First-principles data

Within r2SCAN with HSE06 band edges, a Sb atom occupying a Si lattice site (SbSi) in B20 ruthenium monosilicide (under the most favorable growth conditions for the defect) (remark: further charges may be stable) is found to have a defect formation enthalpy with the Fermi energy at midgap of 1.50 eV.
Within r2SCAN with HSE06 band edges, a native O interstitial (O_i) in magnesite (magnesium carbonate) in R-3c, rhombohedral (under the most favorable growth conditions for the defect) (remark: further charges may be stable) is found to have a defect formation enthalpy with the Fermi energy at midgap of 4.18 eV.